Crystal  Space group  System  Method  Lowest ω<sub>opt</sub>(Γ) (< 0 if imaginary) [cm-1]
ordered In<sub>0.6</sub>Al<sub>0.4</sub>As<sub>0.2</sub>Sb<sub>0.8</sub>  R3m, No. 160  -0.5% biaxial strain in the (0001) plane  r²SCAN  28.93